1. Al2CTe (space group #115): PBEsol volume 18.6 Å³ per atom